{"compound": "BaSrCa2Cu", "space_group": "P2/m, no. 10", "system": "La-for-Ba substitution, site fraction 1/6", "method": "PET-OMat-S (machine-learned potential)", "ΔE_sub [eV]": 0.69}
{"compound": "Fe4Co", "space_group": "Fmmm, no. 69", "system": "(010) facet, 7.9 Å slab", "method": "MEAM (force field)", "surface energy σ [J m⁻²]": 2.30}
{"compound": "AuAg5In2", "space_group": "Pbam", "system": "neutral Au vacancy, 32-atom cell, from the pure elements", "method": "r2SCAN+D3(BJ)-ATM", "formation energy E_f [eV]": 0.89}
{"compound": "Ti6MnP2", "space_group": "P31m, no. 157", "system": "vanadium-for-Ti substitution (12-fold site), site fraction 1/18", "method": "HSEsol", "remark": "doubtful: the cells may differ in a second way, such as a distortion that only some of them made, so their differences needn't come from the stated change", "near-Fermi-level density of states (DOS, window half-width ≈ 0.4 eV) [states/eV per atom]": 0.609}
{"compound": "TiRh5Ga4", "space_group": "P4/mmm, no. 123", "system": "(110) facet, 6.2 Å slab", "method": "GGA-PBEsol", "electron work function [eV]": 4.73}
{"compound": "Heusler YAg2In", "system": "(110) facet, 7.3 Å slab", "method": "HSE", "remark": "doubtful: it includes the strain energy of another functional's geometry", "surface energy σ [J m⁻²]": 1.08}
{"compound": "Ta3NbV2C6", "space_group": "P4mm", "system": "Hf substituting for V (site 1 of 2), 1 in 8", "method": "r²SCAN", "unit-cell parameter a [Å]": 3.118, "length of lattice vector c [Å]": 13.16, "average distance from the dopant site to its 6 nearest neighbors [Å]": 2.241, "per-atom volume change ΔV/V0 [%]": 1.259}
{"compound": "FrCsTeCl6", "space_group": "F-43m, no. 216", "method": "r²SCAN", "E_f [eV atom⁻¹]": -1.51}
{"compound": "Sc6Sn2O", "system": "film, in (0001) orientation,, thickness t ≈ 10 Å (ordered-cell indices)", "method": "GGA-PBEsol", "unit-cell parameter a [Å]": 6.263, "average nearest-neighbor distance [Å]": 2.397, "thickness d from the bottommost to the topmost atom [Å]": 7.733}
{"compound": "BaPtZn3", "space_group": "I4mm", "method": "PET-OMAD-S (machine-learned potential)", "E_f [eV atom⁻¹]": -0.38}
{"compound": "TaW2MoP4", "space_group": "P3m1, no. 156", "method": "r²SCAN", "near-Fermi-level density of states (DOS, window half-width ≈ 0.4 eV) [states/eV per atom]": 0.395}
{"compound": "ordered HfZrMo0.75W0.25Ir", "space_group": "P-43m, no. 215", "method": "HSE", "E_f [eV atom⁻¹]": -0.59}
{"compound": "YRh2B2C", "space_group": "I4/mmm, no. 139", "system": "(100) facet, 7.5 Å slab", "method": "r²SCAN", "electron work function [eV]": 4.33}
{"compound": "CsSnGaF6", "space_group": "P1, no. 1", "system": "neutral vacancy on the F sublattice (site 6 of 6), 27-atom host supercell", "method": "GGA-PBEsol", "mean radial displacement of the defect's first coordination shell (positive outward) [Å]": -0.078, "largest host-atom relaxation distance [Å]": 0.264}
{"compound": "MgScGa", "space_group": "Pnma, no. 62", "system": "(001) facet, 16.6 Å slab", "method": "GGA-PBEsol", "electron work function [eV]": 3.91}
{"compound": "FeCu4Se3S", "space_group": "Cm", "method": "MACE-MPA-0 (machine-learned potential)", "bulk modulus K [GPa]": 55}